Calculated properties

## Ru(Me-amd)(CO) adsorbed on Ru(0001), Me-amd: N,N'-dimethylacetamidinate
rev-vdW-DF2 results
intra-adsorbate Ru–C bond length: 2.01 Å
intra-adsorbate C–O bond length: 1.19 Å

## Ru(acac)3 adsorbed on Ru/Si-terminated CsCl-type RuSi(110), acac: acetylacetonate
rev-vdW-DF2 results
intra-adsorbate Ru–C bond length: 2.14 Å